Simulation summary

[optB88-vdW//rev-vdW-DF2] reaction Hf(cyclo[CCHCHCHCH])(Cp)* → Hf(Cp)* + cyclo[CCHCHCHCH]* on Hf/N-terminated HfN(100) (remark: the same calculation in rev-vdW-DF2 missed its lab check; DFT didn't follow the whole path): activation energy from the adsorbed reactant = 1.64 eV
[RPBE//rev-vdW-DF2] the reaction Al(N(CH3)2)2(acac)* → Al(N(CH3)2)2* + acac* on Al/Ru-terminated RuAl(110), acac: acetylacetonate (remark: the reactant is unbound in this method, so this means little): activation energy from the adsorbed reactant = 0.49 eV
[rev-vdW-DF2] the reaction CH3OH* → CH3O* + H* on Ru(0001) precovered with 3.1 Me-amd per nm², 1.59 nm² cell, Me-amd: N,N'-dimethylacetamidinate (remark: this method missed its lab check on clean surfaces' barriers): activation energy from the adsorbed reactant = 0.69 eV, reverse barrier height, Eb,rev, from products at infinite separation on the surface = 1.08 eV, apparent activation energy relative to the gas-phase reactant = 0.40 eV
[optB88-vdW//rev-vdW-DF2] BH₃* → BH₂* + H* on Mo(321) precovered with 10.8 F/nm², 1.11 nm² cell (remark: the same calculation in rev-vdW-DF2 missed its lab check on clean surfaces' barriers; the layer rearranges into a higher form than its reference, and a lower one may exist): activation energy from the adsorbed reactant = 0.32 eV